Computed values

Crystal & Symmetry & Case & Functional & Remark & Result & experimental value \\
\hline
tetragonal W2B & I4/mcm, no. 140 & - & DFT-LDA & - & formation energy from the elements -0.30 eV atom⁻¹ & formation enthalpy = -65.3 kJ/mol (tetragonal C16 CuAl2-type, 298 K) \\
monoclinic HfNa2Br2I4 & C2/m, no. 12 & - & r2SCAN meta-GGA & - & mean atomic volume 38.6 Å³/atom & - \\
orthorhombic AlGa2ScN4 & Amm2, no. 38 & - & WC & - & electron effective mass 0.24 m0 & - \\
hexagonal TeAsBr & P6_3mc, no. 186 & at the lattice parameters of TeAsCl & r2SCAN+D3(BJ) & without LO-TO splitting & highest Γ-point phonon frequency 251 cm-1 & - \\
Rb2BaPtO4 & I-4m2 & on the lattice of K2BaPtO4 & r2SCAN meta-GGA & - & lowest Γ-point phonon frequency excluding acoustic modes (imaginary reported as negative) 45.91 cm-1 & - \\
CdZrZn2 & P4/mmm & - & vdW-DF-cx & doubtful: it includes the strain energy of another functional's geometry & formation energy from the elements -0.18 eV atom⁻¹ & - \\
tetragonal CdMgGe2As4 & I-4, no. 82 & at 1 GPa & DFT (PBEsol) & - & lowest Γ-point phonon frequency excluding acoustic modes (imaginary reported as negative) 47.15 cm-1 & - \\
monoclinic Zn2HgBeMg2Te6 & C2, no. 5 & - & r2SCAN meta-GGA & - & mean interatomic distance between tellurium and its 4 nearest neighbouring atoms 2.701 angstrom & - \\
tetragonal Cu2ZrCa & P4/mmm, no. 123 & - & optB88-vdW & doubtful & average vF 2.912 10⁵ m/s & - \\
monoclinic Co6RuFe2La3 & C2/m, no. 12 & - & DFT (PBEsol) & doubtful: it relaxed to a cell whose proportions differ from the given one's by over 8% & formation energy from the elements 0.01 eV atom⁻¹ & - \\
Ti2Pt2Ni2InAl & P-4m2 & at 9 GPa & r2SCAN meta-GGA & - & N(E) within ~0.2 eV of EF 0.741 states/eV per atom & - \\
tetragonal Hg3BeTe4 & I-42m, no. 121 & - & r2SCANh & - & mean atomic volume 31.4 Å³/atom & - \\
MoPt2-type VPt2 & Immm & +2% biaxial strain in the (001) plane & MEAM (force field) & - & lowest Γ-point phonon frequency excluding acoustic modes (imaginary reported as negative) 123.5 cm-1 & - \\
rhombohedral ordered Mg0.5Zn0.5Se & R3m, no. 160 & - & r2SCAN meta-GGA & - & lattice parameter a 4.099 angstrom; unit cell dimension c 20.15 angstrom; density 4.207 g/cm^3; mean NN distance 2.483 angstrom; shortest bond length from Se to its first coordination sphere 2.454 angstrom; first-shell Se bond distance (max.) 2.576 angstrom & - \\
Ba3BeN2S & P4/mmm & - & HISS+SOC & - & theoretical minimum direct band gap 1.238 eV; hole conductivity effective mass (directional harmonic mean) 0.756 m0 & - \\
orthorhombic TlIr5 & Cmmm, no. 65 & at the lattice parameters of Pt5Tl & DFT (PBEsol) & - & N(E) within ~0.2 eV of EF 1.184 states/eV per atom & - \\
tetragonal Sn4Ni & I4/mmm, no. 139 & (001) biaxial strain, ε∥ = +2.4%, ε⊥ = 0 & MACE-MPA-0 (machine-learned potential) & - & E(ε) − E(0) 12.39 meV per atom; half-trace of the in-plane stress tensor (compression negative) 3.214 GPa & - \\
tetragonal Zn4Sr & I4/mmm, no. 139 & - & HSE06 hybrid DFT & - & lowest Γ-point phonon frequency excluding acoustic modes (imaginary reported as negative) 74.77 cm-1 & - \\
tetragonal InCoSc2 & P4/mmm, no. 123 & - & HSE06 hybrid DFT & - & K0 83 GPa & - \\
tetragonal PdPtNi2 & P4/mmm, no. 123 & - & r2SCAN meta-GGA & - & mean atomic volume 13.0 Å³/atom & - \\
Cd4Zn2Se5Te & P3m1 & at 0.5 GPa & r2SCAN meta-GGA & - & mean atomic volume 27.5 Å³/atom & - \\
rhombohedral Ti3Ta2Ge & R-3m, no. 166 & at the lattice parameters of Ta2V3Ge & DFT (PBEsol) & - & theoretical band-gap energy 0.00 eV & - \\
CsNaY2Se4 & P-6m2 & - & DFT (PBEsol) & - & formation energy from the elements -1.72 eV atom⁻¹ & - \\
WTiC & P-3m1 & - & PET-MAD-S 1.6 (machine-learned potential) & - & K0 212 GPa & - \\